First-principles data

When a surface Ru atom (bonded to H and 9 Ru, and to Si of the adsorbate; 1.1 Å below the adsorbate-free surface's top heavy atom) beside reacted SiH2(NHtBu)2 (split into C8H20N2Si (on O and Ru) and 2 × H (on Ru)) on O-precovered Ru(0001) (0.25 ML, hcp sites, 2×2) (coverage 0.57 × 10¹⁴ cm⁻²) is calculated with r²SCAN+rVV10 (remark: other products may be lower), the bond length d(Ru-H) is 1.64 Å, the Ru-Ru bond length (min) is 2.62 Å, the longest Ru–Ru bond length is 2.75 Å and the distance from surface Ru to the bonded Si atom of the adsorbate is 2.48 Å.